Calculated properties

r²SCAN predicts that hydrogen–vacancy complex (one H in V_O) in amorphous InGaZnO4 quenched at a rate of 3 K ps⁻¹ (two H–In bonds (1.85 Å, 2.04 Å), first O neighbour of H at 2.44 Å, defect in the +1 charge state) (remark: a learned potential made the glass; this method's wavenumbers just missed their lab check) has a highest-frequency H vibrational mode (harmonic) of 1494 cm⁻¹ and a Bader charge of H of -0.46 e. ωB97M-V/C-PCM//B3LYP-D4 gives the In-N bond-breaking step in wet etching by aqueous HF2⁻ (with InN in alkali modeled as the [In(OH)3-NH2]⁻ cluster) (microsolvated by 3 extra waters, 1 mol/L etchant, metal binds the entering ligand first) (remark: this method missed its lab check; the change with temperature is unreliable; continuum solvation is poor at so high a charge; the metal has fewer neighbors than in many solids, so may react far more easily than its film; the metal may hold too few waters; ωB97M-V's barriers on metals are below measured ones) a per-bond log10 TST rate (rate in s⁻¹) for 1 M etchant at T = 80 °C of 9.0. rev-vdW-DF2 gives the band of the C-H stretch of CH2 bonded to C and N (mixed with the antisymmetric C-H stretch of CH3 bonded to C; the higher in wavenumber of 2 such; one mode per cell) at the reacting site after the step N-H* + Hf(NEtMe)4 → N-Hf(NEtMe)3* + HNEtMe on α-cristobalite SiO2(101) with 4.9 NH2 per nm² (1.6 nm² cell) (remark: one of several forms of this termination; the product may have lower forms) an avg. bond length (stretching bonds) of 1.102 Å. ωB97M-V/SMD//B3LYP-D4 predicts that the second transition state in the aqueous cleavage of the Si-N bond of Si(NH2)2F-NHSiH3 (a cluster model of silicon nitride) by F⁻ (1 further explicit water, etchant at 1 mol/L, associative path; at this point: Si-N breaks and H transfer) has a Si(central)–N(leaving) Wiberg index of 0.07, an IAO net charge q(Si) of the central atom of 1.92 e and an IAO atomic charge on the departing N atom of -1.04 e. HSE06 on r2SCAN geometries gives an extra Y atom in organosilicate glass (SiCOH) with two methyl groups to three Si (charge +1, Fermi level at mid-gap, mean over cells' lowest sites) (remark: not checked against measurements; the glass is a bond-switching model) an insertion energy relative to an isolated Y atom of -4.72 eV. HSE06 ΔSCF on r2SCAN+rVV10 geometries gives an O atom (bonded to 2 Si of the surface; one of 3 alike) of reacted O3 (split into 3 × O (on Si)) on Si0.5Ge0.5(100) with all dimers as OH–Si–Ge–H, alternating in orientation along the row (coverage = 0.82/nm2) (remark: one random arrangement of the alloy; other products may be lower) a BE(O 1s) relative to E_vac of the surface prior to adsorption (single-line experimental calibration) of 535.41 eV. rev-vdW-DF2 predicts that the reaction Rh(cod)(Cp)* + O* → Rh(cyclo[CCH2CH2CHCHCH2CH2CH])(Cp)* + OH* on Rh(211) (cod: 1,5-cyclooctadiene) (remark: this method puts whole depositions too far uphill) has a reaction energy at infinite separation of the adsorbed species of -1.67 eV. r2SCAN with a full core hole gives an O atom (of a hydroxyl; neighbours Ga at 1.90 Å (which has 4 O), Ga at 2.15 Å (5 O); H at 0.970 Å; 0.97 Å from the defect) at interstitial H (charge +1; as a hydroxyl; nearest metals Ga at 2.4 Å, Ga at 2.6 Å, Ga at 2.6 Å, Ga at 3.1 Å and Ga at 3.4 Å) in Ga2O3 in the amorphous phase (remark: such values missed their lab check; a learned potential made the glass; includes a lasting rearrangement of the glass) an O K-edge absorption onset shift relative to the same atom without the defect of 1.60 eV and a change in oxygen K-edge X-ray absorption centroid energy from that of the same atom without the defect of 0.49 eV. PBEsol on HSE06 geometries gives the point defect S_O in monoclinic hafnium dioxide (charge -1, spin 1/2, on the O site with 3 Hf at a mean 2.08 Å, about C1 symmetry, nucleus: O with 4 Hf at 2.13 to 2.27 Å, 2.14 Å from the atom with the most spin) a ¹⁷O isotropic hyperfine coupling constant of 1.64 MHz, an anisotropic part b of the ¹⁷O hyperfine interaction (A∥ = a_iso + 2b) of -5.20 MHz, a ¹⁷O quadrupolar coupling constant C_Q of -0.25 MHz and a net unpaired spin inside the atomic Voronoi polyhedron of 0.067 electrons. detailed balance with unit sticking on rev-vdW-DF2 gives the CH2CH2CH2CH2CH2 ring adsorbed on Mo(111) (remark: this method missed its lab check on binding energies) a log10 k_des(200 °C) in s⁻¹ of 10.1, a log10 k_des(300 °C) in s⁻¹ of 11.0 and a log10 k_des(400 °C) in s⁻¹ of 11.6. LDA predicts that wurtzite ZnO with La on 4.17% of the cation sites and compensating vacancies on 2.08% of the cation sites (stress-free, one quasi-random Zn45La2O48 cell) (remark: not checked against measurements) has an a-axis lattice parameter of 3.199 Å and a lattice parameter c of 5.190 Å. r2SCAN+rVV10 on rev-vdW-DF2 geometries gives an ordered monolayer of the thiol C11H22S (R-SH → RS* + ½ H2, R = undec-10-enyl) on clean Ru(0001) (remark: this kind of calculation missed its lab check) a most stable coverage by energy per molecule (among 3.97, 4.54 and 5.29) of 3.97 molecules/nm². HSE06 ΔSCF on r2SCAN geometries gives a Ga atom (with a share of the trapped electrons; neighbours O at 1.84, 1.89 and 1.96 Å; nearest metal Zn at 2.35 Å; 3.86 Å from the defect) at interstitial H (charge -1; as a hydroxyl; nearest metals Zn at 2.4 Å, Zn at 2.4 Å, Zn at 2.4 Å, Ga at 2.9 Å and Zn at 2.9 Å) in amorphous oxide of Ga and Zn in the atomic ratio 1:5 (remark: not checked against measurements; a learned potential made the glass; metals trap two of the electrons, and in HSE06 such forms are almost never as stable as charge +1; without the cell's charged background, about 0.2 eV higher per unit of positive charge) a gallium 2p core-level binding energy minus its mean value in the film without defects of -0.87 eV. r2SCAN+rVV10//rev-vdW-DF2 predicts that self-adsorbed atomic Ir on Ir(111) (1.03 nm² surface supercell) (remark: not checked against measurements) has an E_f per adsorbate at 1.0 nm⁻² (average, referenced to bulk Ir) of 1.93 eV and an E_f per adsorbate at 15.5 nm⁻² (average, referenced to bulk Ir) of -0.01 eV. HSE06 on r2SCAN+rVV10 geometries predicts that perovskite-structured SrHfO3 with 1 vacancy on the Hf sublattice and 2 on the O sublattice per 8 f.u. (stress-free P1 structure, lowest-energy arrangement identified) (remark: not checked against measurements) has a calculated band-gap energy of 4.43 eV. LAK on r2SCAN geometries predicts that a Zn atom (bonded to 4 O; 3.68 Å from the defect) at an O vacancy holding two H (charge 0; as two H on metals; the missing O was bonded to 2 Ga and 2 Zn; nearest metals Ga at 1.9 Å, Zn at 2.3 Å, Zn at 2.7 Å, Zn at 3.0 Å and Ga at 3.0 Å) in amorphous oxide of Ga and Zn in the atomic ratio 1:1 (remark: such values missed their lab check; a learned potential made the glass; the sign means little, as η is near 1) has an electric quadrupole interaction constant C_Q(⁶⁷Zn) of 14.8 MHz.